Calculated properties

Formula, Symmetry, Case, Functional, Remark, Result
Mg4CsPAs2, P4/mmm, at p = 3 GPa, vdW-DF-cx, without LO-TO splitting, maximum zone-center phonon frequency (no LO-TO splitting) 338 cm⁻¹
In5RuY, P4/mmm, -, HSE06, -, second-order elastic constant C33 130.8 GPa; second-order elastic constant C44 48.85 GPa; ν_VRH 0.259; longitudinal wave speed c_L in a polycrystal 4.220 km s⁻¹; shear sound speed (polycrystalline) 2.405 km s⁻¹; θ_D^el 280.7 K